DFT results

| compound | system | theory | remark | isotropic HFCC (69Ga) of the atom with the largest spin population, charge state 0 [MHz] |
|---|---|---|---|---|
| P vacancy (V_P) near the heterojunction of pseudomorphic In$_{0.5}$Ga$_{0.5}$P with GaAs(001) | 0.7 Å deep in In$_{0.5}$Ga$_{0.5}$P from interface 1, site coordinated by 3 Ga and 1 In | DFT-HSE06 | one site in one model; this method missed its lab check | 1374.8 |